DFT results

formula; symmetry; system; method; remark; result
Al₂GaIn₂Sb₅; I4̄m2; -; HSEsol; -; calculated electronic band gap 0.91 eV
As₅Ga₃In₃P; Cm; -; r2SCAN; -; "a-axis lattice constant 15.37 Å; unit cell dimension b 4.113 Å; unit-cell edge length c 9.891 Å"
AuPd₅; C2/m; (100) slab, 6.8 Å film; PBEsol; -; D(E) averaged from about 0.2 eV below to about 0.2 eV above EF 2.081 states/eV per atom
InSbTe₃; Pnma; two-dimensional crystal, 1 layer; r2SCAN+D3(BJ); -; "avg. NN distance rNN 2.772 Å; thickness excluding van der Waals radii 5.735 Å; a-axis lattice constant 4.403 Å; unit cell dimension b 10.80 Å"
HgS₂TeZn₂; P3m1; -; r2SCAN; -; "a-axis lattice constant 4.113 Å; unit-cell edge length c 10.09 Å"
HgSe₂Sn; R3m; two-dimensional crystal, 2 layers; rVV10; -; energy of cleavage 0.41 J/m²
Cu₂SeSiTe₂; Cmc2₁; -; HSE06; -; formation energy from the elements -0.25 eV/atom
Ga₂NiRh₃; P4/mmm; (110) slab, 4.2 Å film; HSE06; -; calculated electronic band gap 0.00 eV
Hf5TaC6; -; (010) film, about 15 Å thick ({110} on the underlying cubic axes); HISS; -; D(E) averaged from about 0.2 eV below to about 0.2 eV above EF 0.157 states/eV per atom
Ge₃O₈Sn; P2/m; point defect Ga(Sn), 1 in 4; HSE06; doubtful: a missing or small moment may come from starting with too little spin, or none; calculated widest gap in the density of states around EF 3.323 eV
AgBr₄H₂Rb; I222; (010) slab, 4.0 Å film; PBEsol; -; calculated smallest valence-to-conduction band gap at the same k-point 3.551 eV
Pd₃W; -; thin (100)-oriented layer, about 9 Å thick ({0001} on the underlying hexagonal axes), with Ni for the outermost Pd; PBEsol; -; workfunction 5.06 eV
F₆Li₂Pb; R3; point defect Ni(Li) (site 1 of 2), 1 in 8; PBEsol; doubtful; substitution energy 3.60 eV
GeNiZr; Pnma; (001) slab, 14.6 Å film; r2SCAN+rVV10; -; D(E) averaged from about 0.2 eV below to about 0.2 eV above EF 0.513 states/eV per atom
Ge₅SnY₈; I4̄; -; PBEsol; -; formation energy from the elements -0.91 eV/atom
Al₃Cu₃Ni; R3m; (112̄0) slab, 4.0 Å film; r2SCAN; -; surface energy γ 1.63 J/m²
W8Cr; I4/mmm; -; r2SCAN; -; D(E) averaged from about 0.4 eV below to about 0.4 eV above EF 0.495 states/eV per atom
La2Si2O7; C2/m; (110) surface, 17.0 Å film; HSE06; -; "avg. NN distance rNN 1.762 Å; distance between the top and bottom atomic planes of the slab 15.48 Å; minimum interatomic distance 1.613 Å"
BSe; R3̄m; -; HSE12; -; calculated electronic band gap 2.97 eV
C₂Ta₃; R3̄m; -; PBEsol; -; D(E) averaged from about 0.4 eV below to about 0.4 eV above EF 0.333 states/eV per atom
GeLa₂Ni₂Si; P6̄m2; -; HISS; -; D(E) averaged from about 0.4 eV below to about 0.4 eV above EF 0.559 states/eV per atom
S₂Te₃Y₆Zn; C2/m; point defect Cl(S), 1 in 6; BEEF-vdW; doubtful: it includes the strain energy of another functional's geometry; substitution energy 1.41 eV
CoO₆Sb₂; P3̄1m; (101̄1) slab, 9.4 Å film; r2SCAN; not the ground state; "avg. NN distance rNN 1.969 Å; distance between the top and bottom atomic planes of the slab 8.765 Å; minimum interatomic distance 1.903 Å"
Co₄Cr; I4/m; (001) slab, 6.9 Å film; PBEsol; doubtful; calculated electronic band gap 0.00 eV
Ni₃Si₄Ti; Pmc2₁; -; HSE06; -; D(E) averaged from about 0.4 eV below to about 0.4 eV above EF 0.303 states/eV per atom
CoNiPtSi₃; R3m; (112̄0) slab, 7.4 Å film; HSE06; doubtful: the cells may differ in a second way, such as a distortion that only some of them made, so their differences needn't come from the stated change; workfunction 4.91 eV
α-OSn; P4/nmm; point defect Sb(Sn), 6.25% Sb; r2SCAN+D3(BJ); -; "a-axis lattice constant 3.789 Å; unit-cell edge length c 4.683 Å; average nearest-neighbor distance at the 4-coordinate dopant site 2.103 Å; relative change in volume per atom -2.355 %"
Au₂BaMg; R3̄m; (112̄0) slab, 14.1 Å film; BEEF-vdW; -; D(E) averaged from about 0.2 eV below to about 0.2 eV above EF 0.529 states/eV per atom
CN₃Nb₂V₂; P3m1; (112̄0) slab, 7.2 Å film; r2SCAN; doubtful; "avg. NN distance rNN 2.033 Å; distance between the top and bottom atomic planes of the slab 5.934 Å; minimum interatomic distance 1.937 Å"
B19 PdTi; -; point defect Zr(Ti), 1 in 16; SG4; doubtful: it includes the strain energy of another functional's geometry; substitution energy -0.03 eV
Pt6CuSb; Fm-3m; Bi substituting for Sb, 1 in 4; PBEsol; -; substitution energy 0.97 eV
Al₃InLa₂Pd₄; C222; point defect Cd(Al) (5-fold site), 1 in 9; SevenNet-0 (machine-learned potential); doubtful; substitution energy 0.96 eV